formula	system	theory	remark	BE of occupied level 49 (levels counted from the highest, degeneracies grouped) [eV]	BE of occupied level 50 (levels counted from the highest, degeneracies grouped) [eV]
gaseous Ni(OH)(iPr-amd)	name: (N,N'-diisopropylacetamidinato)(hydroxo)nickel	G0W0@ωB97X-D3(BJ)//ωB97X-D3(BJ)	not checked against measurements	28.8	29.1